Calculated properties

When the (10-10) surface of V2ZnN (P63/mmc) (9.9 Å film) is calculated with DFT-PBEsol, the surface energy is 2.71 J/m².
When TiSe2 (R-3m) is calculated with DFT (LDA), the density of states within about 0.2 eV of the Fermi level is 0.311 states/eV per atom and the mean Fermi velocity is 3.692 10⁵ m/s.
We ran DFT-r2SCAN on the (100) surface of InAgTi (C2/m) (14.3 Å thick film) and found that its density of states within about 0.2 eV of the Fermi level is 0.588 states/eV per atom, its spin polarisation near the Fermi level is 10.83 % and its largest spin moment on one atom is 1.256 μB.
When the (100) surface of strontium dioxide (Immm) (10.5 Å thick film) is calculated with PBEsol+D3(BJ), the electron affinity is 1.45 eV.
When BaSnZnSb2 (Cc) is calculated with DFT-r2SCAN, the density of states within about 0.4 eV of the Fermi level is 0.115 states/eV per atom.
We ran HSEsol on double perovskite HfLa2MgO6 and found that its calculated widest gap near the Fermi level is 6.126 eV and its calculated gap between filled and empty levels is 6.126 eV.
When a nanosheet of ZrTeS4 (P2/m) (1-layer slab) is calculated with DFT (LDA), the cleavage energy is 0.26 J/m².
We ran DFT-PBEsol on the (10-10) surface of InPdHf (P-62m) (13.1 Å thick film) and found that its density of states within about 0.2 eV of the Fermi level is 0.752 states/eV per atom.